Calculated properties

Formula  Symmetry  Method  Result
SrMgSbF  P4/nmm  DD-r2SCANH with spin-orbit coupling  calculated band gap 1.99 eV
Ti5Sn2S12  C2/m  r2SCAN+rVV10  density 3.49 g/cm³; energy above competing phases 39 meV/atom; cohesive energy 4.87 eV/atom
CrAs3O6  Ima2  r2SCAN+U  volume 14.1 Å³/atom
FePd2Te  I4/mmm  r2SCAN  formation energy -0.03 eV/atom
Fe2IrO6  P42/mnm  r2SCAN+U  volume 10.5 Å³/atom
NaBa11Nd6Zn36  Imm2  r2SCAN  density 5.87 g/cm³; states at Fermi level 0.632 per eV per atom
K2FeIO6  Fm-3m  r2SCAN  net magnetic moment 0.00 μB/atom
Zr2Ge2N5  P-3m1  r2SCAN  net magnetic moment 0.00 μB/atom
CsCr3OS3  Cmmm  r2SCAN  net magnetic moment 0.00 μB/atom
SrP2O4F4  C2/c  r2SCAN  volume 12.1 Å³/atom
Li4CdN2  Immm  r2SCAN  volume 14.2 Å³/atom
Cs3CoFe3O8  P1  r2SCAN+U  largest atomic moment 3.65 μB; magnetisation 0.00 T; lead of parallel spins over the best other order -478 meV per magnetic atom